First-principles data

compound  symmetry  system  functional  remark  result
wolframite-type TaScO4  -  Ag-on-Sc substitution, 25% Ag  HSE  -  unit cell dimension a 4.797 angstrom; lattice parameter b 5.711 angstrom; unit-cell edge length c 5.127 angstrom; average nearest-neighbor distance at the 6-coordinate dopant site 2.151 angstrom; ΔV_atom/V_atom 0.752 %
WTaS3Se  -  neutral S vacancy (site 1 of 3) in a sheet, 36-atom cell  r²SCAN  -  vertical distance between the top and bottom atoms 3.307 angstrom; average outward relaxation of the first-neighbor shell around the defect -0.017 angstrom; maximum host-atom displacement Δr_max 0.094 angstrom
Cr6Ti7  No. 166  (10-11) surface, 4.1 Å film  HSE  -  computed VBM–CBM gap 0.00 eV
AgYSSe  No. 166  (10-11) surface, 11.2 Å film  r²SCAN  -  computed direct band gap 1.733 eV
MgSb2F8  -  neutral Sb vacancy in a sheet, 33-atom cell, from the pure elements  r2SCAN+D3(BJ)-ATM  -  formation energy 6.03 eV
CaSnP2O8  C2/m  Si substituting for P, 1 in 6  HSE  -  computed largest energy gap near the Fermi level 3.437 eV; computed highest occupied to lowest unoccupied eigenvalue gap 2.159 eV; total magnetization of the cell 1 μB; highest spin magnetic moment among all atomic sites 0.718 μB
Pt6Y2P  No. 166  (0001) surface, 5.7 Å film  PET-OMAD-S (machine-learned potential)  -  surface energy per unit area 1.07 J/m2
Pd2Co  No. 12  -  HSE  doubtful: it includes the strain energy of another functional's geometry  E_form -0.25 eV atom⁻¹
Fe  Fm-3m  (111) surface, 11.8 Å film  GGA-PBEsol  doubtful  average nearest-neighbour interatomic distance 2.403 angstrom; slab thickness between the outermost nuclei 9.845 angstrom; minimum interatomic distance 2.402 angstrom
AlNb4SiC2  No. 187  (11-20) surface, 6.3 Å film  HSE  doubtful: it includes the strain energy of another functional's geometry  surface energy per unit area 2.68 J/m2
Si7C  No. 121  neutral Si vacancy (site 2 of 3), 32-atom cell  SCAN  -  computed highest occupied to lowest unoccupied eigenvalue gap 0.000 eV
Bi2O2BrI  -  free-standing 2D crystal  HSEsol  -  computed largest energy gap near the Fermi level 2.182 eV; computed highest occupied to lowest unoccupied eigenvalue gap 2.182 eV